Simulation summary

We ran SG4 on a (100) slab of CaSc$_2$Zn$_9$ in C2/m (slab thickness = 4.3 Å) (remark: doubtful: it includes the strain energy of another functional's geometry) and found that its specific surface energy is 1.35 J m⁻².
When a (101) slab of MgSc$_4$Al$_5$ in P4/mmm (slab thickness = 9.3 Å) is calculated with hybrid DFT (HSE06) (remark: doubtful: it includes the strain energy of another functional's geometry), the specific surface energy is 1.42 J m⁻².